Computed values

amorphous indium-gallium oxide (1:2 In:Ga), O atom (bonded to 3 Ga at 1.85 to 1.96 Å), undefected host, quenched structure no. 8
functional: r2SCAN with semicore states
remark: such values missed their lab check; a learned potential made the glass
electric quadrupole coupling constant C_Q of the O-17 nucleus: 5.41 MHz

a-InGaZnO (In:Ga:Zn = 2:1:2), O atom (bonded to 2 In and 1 Zn at 1.98 to 2.14 Å), undefected host, quenched structure no. 6
functional: r2SCAN with semicore states
remark: such values missed their lab check; a learned potential made the glass
electric quadrupole coupling constant C_Q of the O-17 nucleus: 4.83 MHz

amorphous indium-gallium oxide (3:1 In:Ga), O atom (bonded to 4 In at 2.14 to 2.15 Å), undefected host, quenched structure no. 6
functional: LAK on r2SCAN geometries
remark: such values missed their lab check; a learned potential made the glass
electric quadrupole coupling constant C_Q of the O-17 nucleus: -1.91 MHz

amorphous gallium-zinc oxide (1:1 Ga:Zn), O atom (bonded to 2 Ga and 1 Zn; 3.02 Å from the defect) (the lower in coupling of 2 such) at an O vacancy holding two H (charge 0; as two H on metals; the missing O was bonded to 2 Ga and 1 Zn; nearest metals Ga at 1.8 Å, Ga at 2.1 Å, Zn at 2.1 Å, Ga at 3.5 Å and Zn at 3.7 Å)
functional: HSE06 on r2SCAN geometries
remark: such values missed their lab check; a learned potential made the glass
electric quadrupole coupling constant C_Q of the O-17 nucleus: 4.70 MHz

amorphous In-Ga oxide (In:Ga = 1:1), O atom (bonded to 3 In at 2.04 to 2.10 Å), defect-free, quenched sample 7
functional: r2SCAN with semicore states
remark: such values missed their lab check; a learned potential made the glass
electric quadrupole coupling constant C_Q of the O-17 nucleus: 5.00 MHz

a-InGaZnO (In:Ga:Zn = 3:1:1), O atom (bonded to 1 In and 2 Ga; 2.93 Å from the defect) at interstitial H (charge -1; as a hydroxyl; nearest metals In at 2.7 Å, In at 2.7 Å, In at 2.7 Å, In at 2.8 Å and Ga at 3.1 Å)
functional: LAK on r2SCAN geometries
remark: such values missed their lab check; a learned potential made the glass; metals trap two of the electrons, and in HSE06 such forms are almost never as stable as charge +1; includes a lasting rearrangement of the glass
electric quadrupole coupling constant C_Q of the O-17 nucleus: 4.73 MHz

amorphous In-Ga-Zn oxide (In:Ga:Zn = 1:3:6), O atom (bonded to 1 In, 1 Ga and 2 Zn; to 1 In, 2 Ga and 1 Zn without the defect; 3.92 Å from the defect) at interstitial H (charge +1; as a hydroxyl; nearest metals Zn at 2.4 Å, Zn at 2.4 Å, Zn at 2.5 Å, In at 2.8 Å and Ga at 2.8 Å)
functional: HSE06 on r2SCAN geometries
remark: such values missed their lab check; a learned potential made the glass; includes a lasting rearrangement of the glass
electric quadrupole coupling constant C_Q of the O-17 nucleus: -1.99 MHz

amorphous Ga$_{2}$O$_{3}$, O atom (bonded to 3 Ga; 2.74 Å from the defect) at interstitial H (charge -1; as H on metal; nearest metals Ga at 1.7 Å, Ga at 1.9 Å, Ga at 2.8 Å, Ga at 3.2 Å and Ga at 3.3 Å)
functional: HSE06 on r2SCAN geometries
remark: such values missed their lab check; a learned potential made the glass; usually not the lowest form at this charge
electric quadrupole coupling constant C_Q of the O-17 nucleus: 6.75 MHz